Mn4NiAuN2 in P-6m2 by SevenNet-0 (machine-learned potential) => K0 121 GPa